Calculated properties

lead tin zinc sulfide Pb3Sn2ZnS6 (P4mm, #99) by PET-MAD-S 1.6 (machine-learned potential) → mean atomic volume 25 Å^3/atom
barium titanium vanadium oxide Ba2TiVO6 (P4/mmm, #123) by GGA-PBE → mean atomic volume 13 Å^3/atom
Ge2SbGaSe5 (P3m1) by vdW-DF-C09 → mean atomic volume 24 Å^3/atom
tin ditelluride, 2D form by GGA-PBE (remark: without LO-TO splitting) → highest-frequency Γ mode without LO–TO splitting 173 cm⁻¹
ordered Ga0.5Al0.5N (Cm, #8), (010) in-plane biaxial strain of +1% by GGA-PBE → hole effective mass (harmonic mean over directions) 0.554 m_0, strain energy 2.567 meV per atom, mean biaxial stress (tension positive) 3.768 GPa
ordered Cd0.5Zn0.5S0.5Se0.5 (P3m1, #156) by Stillinger-Weber (force field) → lowest optical-branch frequency at the BZ center (negative for an imaginary mode) 93.68 cm⁻¹
ZnMnNiO4 (Imma) by GGA-PBE → calculated density 5.573 g/cm^3, average nearest-neighbor distance 1.937 Å, unit-cell parameter a 5.841 Å, b lattice parameter 5.849 Å, unit-cell parameter c 8.477 Å, mean bond length between the Mn site and its 6 nearest neighbours 1.932 Å
AuCu2 intermetallic (I4/mmm, #139) by EAM (force field) → mean atomic volume 13 Å^3/atom